Calculated properties

Sr2CdUO6 (space group P21/c) was studied in DFT-HSE06, where its computed min. direct gap equals 3.79 eV.
Ag5PS4Cl2 (space group Amm2) was studied in DFT-HSE06, where its computed min. direct gap equals 2.91 eV.
Within r2SCANh, AlRaSiH (space group P3m1) is found to have a computed min. direct gap of 1.71 eV, a ρ_calc of 5.21 g/cm^3 and a decomposition energy ΔEd (compound minus competing phases) of -57 meV/atom.
HgO (space group R-3) was studied in DFT-HSE06, where its computed min. direct gap equals 2.24 eV.
Within r2SCAN+U, MnCoLa2O6 (space group C2/m) is found to have a computed min. direct gap of 2.06 eV.
rhombohedral LaOF was studied in DFT-HSE06, where its computed min. direct gap equals 5.86 eV, its ρ_calc equals 6.06 g/cm^3 and its decomposition energy ΔEd (compound minus competing phases) equals -58 meV/atom. Experiment gives LaOF (phase not stated) a density of 6.02 g/cm³.
Hg3SCl2 (space group P-1) was studied in DFT-HSE06, where its computed min. direct gap equals 3.00 eV.
GaCuTeI (space group P3m1) was studied in DFT-HSE06, where its computed min. direct gap equals 2.01 eV.
Within DFT-HSE06, Ir3GaSe5 (space group Pmn2_1) is found to have a computed min. direct gap of 0.76 eV.
NiCs2SbP (space group P2_1/m) was studied in DFT-HSE06, where its computed min. direct gap equals 1.69 eV.
Within r2SCAN+U, V2MgLuO6 (space group Pc) is found to have a computed min. direct gap of 0.65 eV.
Within DFT-r2SCAN, CoBaF4 (space group Cmc2_1) is found to have a computed min. direct gap of 1.54 eV.
KCu2VSe4 (space group Ama2) was studied in DFT-HSE06, where its computed min. direct gap equals 1.79 eV.
Ga2TeS2 (space group I4_1md) was studied in DFT-HSE06, where its computed min. direct gap equals 3.14 eV.
Within DFT-HSE06, V2Ag4O7 (space group R-3) is found to have a computed min. direct gap of 3.23 eV.
Within r2SCAN+U, Li2RaCoO4 (space group I-42m) is found to have a computed min. direct gap of 1.76 eV.
Within r2SCAN+U+rVV10, MnSe2O5 (space group C2/c) is found to have a computed min. direct gap of 2.69 eV.
Within DFT-HSE06, ReKO2F4 (space group P-42_1m) is found to have a computed min. direct gap of 5.09 eV.
Al3PS3 (space group R-3m) was studied in DFT-HSE06, where its computed min. direct gap equals 2.26 eV.
Within DFT-HSE06, LuPmO3 (space group R3c) (remark: 4f levels left out) is found to have a computed min. direct gap of 5.62 eV.
Within r2SCANh, Na4SiSe4 (space group Pnma) is found to have a computed min. direct gap of 3.38 eV, a computed Eg (with SOC) of 3.37 eV, a ρ_calc of 3.09 g/cm^3 and a decomposition energy ΔEd (compound minus competing phases) of 8 meV/atom.
Within DFT-HSE06, ordered Mg0.5Cd0.5Be2As2 (space group R3m) is found to have a computed min. direct gap of 1.42 eV and a ρ_calc of 4.59 g/cm^3.
Pb3C12ClF5 (space group P1) was studied in DFT-r2SCAN, where its computed min. direct gap equals 0.18 eV.
kaolinite (Al2Si2O9H4) was studied in DFT-HSE06, where its computed min. direct gap equals 7.17 eV.